Computed values

[DFT (PBEsol)] ordered AlAs0.5Sb0.5 [R3m]: electron effective mass = 0.08 m_0